According to r2SCAN+rVV10//rev-vdW-DF2, SiH2CH2CHCH2 adsorbed on Si-terminated IrSi(011) (axes b < a < c) (remark: the same calculation in rev-vdW-DF2 missed its lab check) has an E_f [CH4(g)/SiH4(g)/H2(g) reference] of 0.46 eV. According to HSE06 (relaxed in HSE06), interstitial O in amorphous InGaZnO4 (cooled at 3 K/ps) (at a site where it rests at charge 0 as a peroxide ion, with O bonded to Ga at 1.98 Å, In at 2.13 Å, and O bonded to Zn at 2.01 Å, In at 2.23 Å, Fermi level at the conduction band minimum, against ½O2) (remark: a learned potential made the glass; not checked against measurements, and a related check on crystals missed; one site in one model) has a defect formation energy E^f[X^q] for q = 0 of 1.31 eV, a defect formation energy E^f[X^q] for q = -1 of 0.44 eV and a defect formation energy E^f[X^q] for q = -2 of -0.69 eV.